{"compound": "bare (-111) surface of monoclinic HfO2", "system": "surface Hf atom (bonded to 5 O, and to Cl of the adsorbate; 0.9 Å below the adsorbate-free surface's top heavy atom; one of 2 alike) beside the adsorbed product of the step HfCl3* → HfCl2* + Cl* (earlier: HfCl4 dissociates at its bond to Cl), coverage 0.76 per nm²", "method": "r2SCAN ΔSCF on r2SCAN+rVV10 geometries", "remark": "its lab check passed, but had no case like this; its calibration, in a metal, may not carry over; the product may have lower forms; less sure for a transition metal in a compound", "core-level Hf 4f7/2 binding energy (from the vacuum level of the adsorbate-free surface, calibrated to one measured line) [eV]": 21.68}
{"compound": "gaseous tris(acetylacetonato)indium (In(acac)3)", "system": "C atom (bonded to 3 H and C; one of 6 alike), isolated molecule", "method": "r2SCAN on r2SCAN+rVV10 geometries", "Bader charge of C (ground state) [e]": -0.03, "Bader charge of C (with the core hole, counting its charge) [e]": -1.12}
{"compound": "gas-phase elimination of atomic sulfur from WSCl2⁺ yielding WCl2⁺", "method": "ωB97M-V//ωB97X-D3(BJ)", "remark": "not checked against measurements", "dissociation energy at 0 K [eV]": 5.13}
{"compound": "SiHCl2Br → SiCl2Br + H (gas phase)", "method": "r2SCAN-D4//ωB97X-D3(BJ)", "remark": "not checked against measurements", "bond dissociation energy at 0 K [eV]": 3.62}
{"compound": "gaseous Sc(OH)2⁻", "system": "singlet, anion of: dihydroxoscandium", "method": "ωB97X-D3(BJ)", "Hirshfeld charge on the Sc atom [e]": -0.31, "Hirshfeld charge on each hydroxo ligand [e]": -0.35}
{"compound": "the reaction Rh(C2H4)2(Cp)* → Rh(cyclo[CCHCHCHCH])(C2H4)2* + H* on Rh(111) precovered with 1.9 (Cp) per nm²", "system": "1.57 nm² cell", "method": "harmonic transition-state theory on r2SCAN+rVV10//rev-vdW-DF2", "remark": "the same calculation in rev-vdW-DF2 missed its lab check on clean surfaces' barriers; any barrier to entering the layer is left out; the slab's lower magnetic state isn't used; may be too fast, as any rise to the separated fragments isn't counted", "log10 of the reaction probability per collision from the gas (300 °C, if the layer doesn't block it)": 0.0}
{"compound": "gas-phase dissociative electron attachment e⁻ + RuCpEt → RuCp + C2H5⁻", "method": "B2GP-PLYP-D3(BJ)//ωB97X-D3(BJ)", "remark": "not checked against measurements", "thermochemical threshold energy at 0 K [eV]": 3.54}
{"compound": "La–Ga co-doped polar o-phase Hf0.5Zr0.5O2 (Pca2_1) with La on 6.25% and Ga on 6.25% of cation sites, compensated by vacancies on 3.12% of O sites", "system": "stress-free, one quasi-random Hf14Zr14La2Ga2O62 cell, single domain, axis 1 the long one and 3 along the polarization as counted from fluorite", "method": "PBEsol", "remark": "not checked against measurements", "piezoelectric constant d33 [pm/V]": -2.4, "piezoelectric constant d31 [pm/V]": -1.4, "piezoelectric constant d32 [pm/V]": -2.7, "piezoelectric constant d15 [pm/V]": -1.8, "piezoelectric constant d24 [pm/V]": 6.4, "piezoelectric constant d33,f of a clamped film (along c) [pm/V]": -3.76}